Calculated properties

According to rev-vdW-DF2//r2SCAN+rVV10, acetic acid adsorbed on amorphous SiO2 with 2.1 OSiMe3 and 2.1 OH per nm² (intact molecule, surface coverage 0.69 nm^-2) (remark: not checked against measurements; one small patch, and a learned potential made the glass; the surface is metastable, as it has a lower form; at best metastable, as a reacted form is lower in r2SCAN+rVV10) has an adsorption energy (negative if bound) of -0.68 eV.